Computed values

HSE03 predicts that ZnSnN2 (Pmc21) (remark: doubtful: it includes the strain energy of another functional's geometry) has an energy per atom referenced to the Pna21 atomic arrangement of 1.820 meV atom⁻¹.